Simulation summary

## interstitial C solute at the asymmetric 52.2° Σ75 (3 -4 0)/(2 -11 10) boundary in fcc Cu, MLIP stability rank 24/70 (rank 1 most stable), solute coverage 1.04 atoms/nm²
r2SCAN meta-GGA results
shortest C–Cu interatomic distance: 1.94 angstrom
Bader charge of the C solute: -1.02 e
V_Vor of solute C: 7.7 Å3

## bare GaAs (001) slab with a c(4×4)β surface reconstruction, reaction PH2C(CH3)3(g) → PHC(CH3)3* + H* (dissociative adsorption) at the two atoms of one dimer (bare As and bare As), mid-block dimer, 1.28 nm² periodic cell
r2SCAN+rVV10 results
difference in zero-point energy between the transition state and the adsorbed state: -0.10 eV
zero-point energy correction to the transition-state energy relative to the separated reactants: -0.09 eV
ZPE shift of the initial-state adsorption energy (before reaction): 0.00 eV

## amorphous Al2O3 with 7.2 OH per nm², reaction [CH3O3S]* + MoCl5 → Cl* + [CH3O3S]MoCl4 at a full inhibitor layer of methanesulfonic acid (bound by MeSO3H + OH* → CH3SO3* + H2O; 3.6 per nm²), less one molecule per cell,, 1.11 nm² cell, gas at 10 Pa
transition-state theory on HSE06-D3(BJ)//r2SCAN+rVV10 results
remark: not checked against measurements; from a constrained structure, not a true saddle; one patch of a glass that a learned potential made; the slab has a lower form; with estimated vibrations
decadic logarithm of the rate coefficient in s⁻¹ for reaction out of the adsorbed state at 400 °C: 5.9

## orthorhombic HfO2 in Pca21, No. 29, vanadium in an interstitial position, most stable configuration on the diffusion path
r2SCAN meta-GGA results
remark: depends on the cell's size; the supercell may bias an open shell's anisotropy; not checked against measurements
minimum eigenvalue of the elastic dipole tensor P(q = +2), electron chemical potential at the VBM (positive for a defect that expands the host): 17.7 eV
P2 (principal elastic dipole components ordered P1 ≤ P2 ≤ P3, positive = expansive), q = +2, EF = E_VBM: 21.1 eV
largest principal value of the elastic dipole tensor in charge state +2 with the Fermi level at the VBM (positive for lattice expansion): 36.9 eV

## Si(100)-p(2×2) (clean, buckled dimers), S atom (bonded to 2 O) of intact adsorbed SO2, at a coverage of 0.85/nm²
r2SCAN+rVV10 results
distance from S to its nearest bonded O neighbour: 1.65 angstrom
longest S–O bond length: 1.66 angstrom
vertical distance above the highest heavy atom of the adsorbate-free surface: 1.9 angstrom

## amorphous Si3N4 with 4.3 NH2 and 4.3 NH per nm², reaction N-H* + MoCl5 → N-MoCl4* + HCl at a full inhibitor layer of HCOOH (bound by HCOOH + NH2* → CHO2* + NH3; 4.3 per nm²), 1.16 nm² cell
optB88-vdW//r2SCAN+rVV10 results
remark: not checked against measurements; its edge-sharing tetrahedra may be unusually reactive; one patch of a glass that a learned potential made; the slab has a lower form
energy of the transition state with respect to the separated reactants: 0.03 eV
reaction barrier from the adsorbed state: 1.17 eV
increase in TS energy caused by the inhibitor, relative to the uninhibited surface, each at its best site: 1.05 eV
ΔE_rxn (separated reactants → adsorbed products): -1.14 eV
overall reaction energy, separated reactants to separated products: -0.76 eV

## Ge•(Si₂Ge) dangling bond near the relaxed Si0.75Ge0.25(001)/SiO2 boundary, in the Si0.75Ge0.25, 1.4 Å away from interface 1
HSE06 hybrid DFT results
remark: one site in one model; this method failed its lab check on Si and SiC
optical (vertical) defect level for charge 0 → -1, referenced to the valence band edge of Si0.75Ge0.25: 1.14 eV
structural relaxation energy after vertical charging, q = 0 to q = -1: 0.35 eV
optical (vertical) defect level for charge -1 → 0, referenced to the valence band edge of Si0.75Ge0.25: 0.33 eV
structural relaxation energy after vertical charging, q = -1 to q = 0: 0.46 eV
total mass-weighted displacement, 0/-1: 4.7 amu^½ Å

## gas-phase reaction Al(iPr-amd)3 + H2O → Al(OH)(iPr-amd)2 + HiPr-amd, iPr-amd: N,N'-diisopropylacetamidinato
ωB97M-V//PBE0-D3(BJ) results
remark: not checked against measurements; the barrier from the reactants' complex may be much higher
enthalpy of activation at 298 K (one step, relative to separated reactants): 48.9 kJ/mol
single-step activation free energy from separated reactants at 298 K and 1 bar: 96 kJ/mol
single-step activation free energy from separated reactants at 500 K and 1 bar: 129 kJ/mol
single-step activation free energy from separated reactants at 700 K and 1 bar: 162 kJ/mol

## a vacancy of S beside a vacancy of S across the layer in free-standing monolayer 2H-WS2
rev-vdW-DF2 results
remark: not checked against measurements
binding energy of the complex (isolated defects minus complex) for neutral pair from neutral constituents: 0.22 eV

## aqueous [InF3(H2O)4] complex, pent. bipyramidal, mult. = 1
B3LYP-D4/C-PCM with no outer waters results
largest harmonic vibrational wave number ν̃: 3821 1/cm

## orthorhombic YSi in Cmcm, No. 63, Y lattice sites left vacant at random, c = 6.2/100 per lattice site, or 12% relative to Y sites only
GGA-PBEsol results
RMS atomic displacement from lattice sites: 0.06 angstrom
largest principal strain against the perfect crystal at equal volume (in any cell, uncertain by up to 2 points): 0.5 %

## α-quartz SiO2 in P3221, B on Si's site next to interstitial Na, charge +1, C1 symmetry, local vibrational mode: the highest of 4
HSE06 at r2SCAN's lattice results
remark: its lab check passed, but had no case like this
harmonic frequency: 1427 1/cm

## reaction Al(CH3CH(CH3)O)(N(CH3)2)* → Al(CH3CH(CH3)O)* + N(CH3)2* on Al3Ti(110)
non-spin-polarized r2SCAN+rVV10//rev-vdW-DF2 results
remark: the same calculation in rev-vdW-DF2 missed its lab check; these minima needn't be the lowest
forward activation energy from the local minimum immediately preceding the transition state: 1.115 eV
reverse barrier from the local minimum just after the transition state: 0.604 eV

## non-crystalline In–Ga–Zn oxide with [In]:[Ga]:[Zn] = 10:1:1, O atom (bonded to 3 In; 2.93 Å from the defect) at interstitial H (charge -1; as a hydroxyl; nearest metals In at 2.6 Å, Zn at 2.6 Å, In at 2.7 Å, In at 2.8 Å and Zn at 2.9 Å)
r2SCAN meta-GGA results
remark: such values missed their lab check; a learned potential made the glass; it may ionize in a larger cell; metals trap two of the electrons, and in HSE06 such forms are almost never as stable as charge +1; the sign means little, as η is near 1
¹⁷O quadrupolar coupling constant C_Q: 3.18 MHz
EFG asymmetry parameter η: 0.91

## the gas-phase ligand exchange PtCl2(CO)2 + Zn(C2H5)2 → Pt(C2H5)Cl(CO)2 + Zn(C2H5)Cl
transition-state theory with Eckart tunneling on ωB97M-V//ωB97X-D3(BJ) results
remark: not checked against measurements
log₁₀[k∞(100 °C)/(cm³ molec⁻¹ s⁻¹)]: -19.3
log₁₀[k∞(200 °C)/(cm³ molec⁻¹ s⁻¹)]: -18.6
log₁₀[k∞(300 °C)/(cm³ molec⁻¹ s⁻¹)]: -18.1
log₁₀[k∞(400 °C)/(cm³ molec⁻¹ s⁻¹)]: -17.7

## freestanding (111)-oriented cubic Fm-3m ZrO2 thin film with a thickness of 5 cation layers, at -1.5% biaxial strain, bare, held to its symmetry
one-shot HSE06 on r2SCAN+rVV10 orbitals and geometries results
remark: not checked against measurements
energy of the bulk counterpart under the same strain above the strain-free bulk P21/c phase: 184.9 meV per cation